Crystal, Case, Functional, Remark, Result
amorphous InGaZnO4 (cooled at 3 K/ps), "mean spectrum of 8 random O atoms, defect-free, quenched sample 6, 1 eV broadening, energy scale calibrated to ZnO's measured peak", r2SCAN with a full core hole, not checked against measurements; a learned potential made the glass, peak cross-section of the O K-edge absorption (the only peak) 0.93 Mb
amorphous 5:1:6 indium-gallium-zinc oxide, "O atom (of a hydroxyl; neighbours In at 2.18 Å (which has 5 O), In at 2.26 Å (6 O), In at 2.26 Å (6 O); H at 1.032 Å; 1.03 Å from the defect) at interstitial H (charge +1; as a hydroxyl; nearest metals In at 2.4 Å, Zn at 2.5 Å, In at 2.6 Å, In at 2.7 Å and In at 3.0 Å), broadening of 1 eV, energy axis shifted so the ZnO peak matches experiment", LAK with a full core hole on r2SCAN geometries, not checked against measurements; a learned potential made the glass, peak cross-section of the O K-edge absorption (1st of 3 peaks) 0.54 Mb; peak cross-section of the O K-edge absorption (2nd of 3 peaks) 0.64 Mb; peak cross-section of the O K-edge absorption (3rd of 3 peaks) 1.22 Mb
amorphous Ga-Zn oxide (Ga:Zn = 1:2), "O atom (neighbours Ga at 1.92 Å (which has 4 O), Zn at 1.99 Å (4 O), Zn at 2.00 Å (4 O), Zn at 2.01 Å (4 O)), defect-free, quenched sample 7, 1 eV broadening, energy scale calibrated to ZnO's measured peak", LAK with a full core hole on r2SCAN geometries, not checked against measurements; a learned potential made the glass, peak cross-section of the O K-edge absorption (1st of 4 peaks) 1.05 Mb; peak cross-section of the O K-edge absorption (2nd of 4 peaks) 0.83 Mb; peak cross-section of the O K-edge absorption (3rd of 4 peaks) 0.69 Mb; peak cross-section of the O K-edge absorption (4th of 4 peaks) 0.39 Mb
amorphous In-Zn-O with In:Zn = 1:5, "O atom (neighbours Zn at 1.97 Å (which has 4 O), Zn at 1.98 Å (4 O), Zn at 1.99 Å (4 O), In at 2.10 Å (5 O); 3.58 Å from the defect) at an O vacancy (charge +2; the missing O was bonded to 1 In and 2 Zn; nearest metals In at 2.1 Å, Zn at 2.3 Å, Zn at 2.4 Å, Zn at 3.1 Å and Zn at 3.1 Å), broadening of 1 eV, energy axis shifted so the ZnO peak matches experiment", r2SCAN with half a core hole, not checked against measurements; a learned potential made the glass, peak cross-section of the O K-edge absorption (1st of 2 peaks) 0.81 Mb; peak cross-section of the O K-edge absorption (2nd of 2 peaks) 1.36 Mb
amorphous In-Ga-O with In:Ga = 1:1, "O atom (neighbours In at 2.22 Å (which has 5 O), In at 2.24 Å (5 O), Ga at 2.24 Å (5 O), In at 2.30 Å (5 O); 2.42 Å from the defect) at an O vacancy (charge +2; the missing O was bonded to 2 In and 1 Ga; nearest metals In at 1.9 Å, In at 2.3 Å, Ga at 2.6 Å, Ga at 3.1 Å and In at 3.2 Å), broadening of 1 eV, energy axis shifted so the ZnO peak matches experiment", r2SCAN with half a core hole, not checked against measurements; a learned potential made the glass, peak cross-section of the O K-edge absorption (1st of 2 peaks) 1.36 Mb; peak cross-section of the O K-edge absorption (2nd of 2 peaks) 1.11 Mb
amorphous Ga-Zn-O with Ga:Zn = 2:1, "O atom (neighbours Ga at 1.90 Å (which has 4 O), Ga at 1.90 Å (4 O), Ga at 1.95 Å (4 O); 2.37 Å from the defect) at an O vacancy (charge +2; the missing O was bonded to 2 Ga and 2 Zn; nearest metals Ga at 2.2 Å, Zn at 2.4 Å, Ga at 2.4 Å, Zn at 2.7 Å and Zn at 2.8 Å), broadening of 1 eV, energy axis shifted so the ZnO peak matches experiment", LAK with a full core hole on r2SCAN geometries, not checked against measurements; a learned potential made the glass, peak cross-section of the O K-edge absorption (1st of 4 peaks) 1.25 Mb; peak cross-section of the O K-edge absorption (2nd of 4 peaks) 0.60 Mb; peak cross-section of the O K-edge absorption (3rd of 4 peaks) 0.68 Mb; peak cross-section of the O K-edge absorption (4th of 4 peaks) 0.69 Mb
amorphous In2O3, "O atom (neighbours In at 2.12 Å (which has 6 O), In at 2.13 Å (5 O), In at 2.17 Å (6 O), In at 2.17 Å (6 O)), defect-free, quenched sample 6, 1 eV broadening, energy scale calibrated to ZnO's measured peak", r2SCAN with half a core hole, not checked against measurements; a learned potential made the glass, peak cross-section of the O K-edge absorption (1st of 3 peaks) 1.26 Mb; peak cross-section of the O K-edge absorption (2nd of 3 peaks) 0.85 Mb; peak cross-section of the O K-edge absorption (3rd of 3 peaks) 0.90 Mb